When a sheet of HfZrSe2Te2 is calculated with GGA-PBE (remark: doubtful: the cell and its end members may not have kept one structure), the alloy formation energy referenced to the corresponding HfSeTe and ZrSeTe sheets is -0.598 meV/atom.